Simulation summary

According to r²SCAN+rVV10, NaBiTe2 (space group #166) has a shear modulus of 19 GPa and a Young's modulus of 48 GPa.

According to r²SCAN+rVV10, SmIrSb (space group #62) has a shear modulus of 56 GPa and a Young's modulus of 147 GPa.

At the DFT-r2SCAN level, Hf2S (dihafnium sulfide) (space group #164) shows a shear modulus of 67 GPa and a Young's modulus of 173 GPa.

According to DFT-r2SCAN, KNa8Tl4 (space group #139) has a shear modulus of 7 GPa and a Young's modulus of 19 GPa.

According to DFT-r2SCAN, TiW3 (space group #225) has a shear modulus of 89 GPa and a Young's modulus of 239 GPa.

At the r²SCAN+rVV10 level, Ca2TlPb5 (space group #55) shows a shear modulus of 17 GPa and a Young's modulus of 45 GPa.

At the r²SCAN+rVV10 level, GaGeS3 (space group P-31m) shows a shear modulus of 19 GPa and a Young's modulus of 48 GPa.

At the DFT-r2SCAN level, pyrite-type zinc peroxide shows a shear modulus of 72 GPa and a Young's modulus of 188 GPa.